First-principles data

crystal & system & method & remark & ΔE_ads relative to the clean surface (positive = weaker adsorption) [eV] \\
\hline
adsorbed MoO2I on Mo(110) with preadsorbed O at 6.2 atoms/nm² & 1.12 nm² surface supercell & optB88-vdW//rev-vdW-DF2 & the same calculation in rev-vdW-DF2 missed its lab check on clean surfaces; the layer rearranges into a higher form than its reference, and a lower one may exist; a bond is so stretched that an adsorbate may be little more than its pieces; an adsorbed state may be short-lived & 1.66 \\
HCl adsorbed on Ru(0001) precovered with 6.9 Cl per nm² & 1.02 nm² cell & rev-vdW-DF2 & this method missed its lab check on clean surfaces; an adsorbed state may be short-lived; it binds differently on the clean surface & 0.18 \\